ScZr5Zn4 (space group P4/mmm) was studied in DFT (r2SCAN), where its permittivity at 633 nm (ε1) equals 3.4 and its permittivity at 633 nm (ε2) equals 26.
Sc4AsPSe2 (space group P2/m) was studied in DFT (r2SCAN), where its mean Bader charge (Sc) equals 1.66 e, its mean Bader charge (As) equals -1.81 e, its mean Bader charge (P) equals -1.94 e and its mean Bader charge (Se) equals -1.43 e.